Calculated properties

Q: What does DD-PBE0 on HSE06 geometries give for Mn$_{Ga}$ in wurtzite GaN (charge +1, spin 3/2, about Cs symmetry, nucleus: Ga with 4 N at 1.93 to 2.00 Å, 3.21 Å from the atom with the most spin, mean of 2 alike)?
A: The C$_{Q}$(⁶⁹Ga) is 15.9 MHz and the integrated spin magnetization in the atom's Voronoi volume is 0.011 electrons.

Q: What does DD-PBE0 on HSE06 geometries give for a S$_{O}$-In$_{Ga}$ pair in β-Ga$_{2}$O$_{3}$ (space group C2/m, no. 12) (charge +1, spin 1/2, on the O site with 3 Ga at a mean 1.91 Å and the Ga site with 6 O at a mean 2.00 Å, about C1 symmetry, nucleus: Ga with 6 O at 1.92 to 2.06 Å, 3.17 Å from the atom with the most spin) (remark: this charge is never the stable one)?
A: The C$_{Q}$(⁶⁹Ga) is 10.4 MHz and the integrated spin magnetization in the atom's Voronoi volume is -0.004 electrons.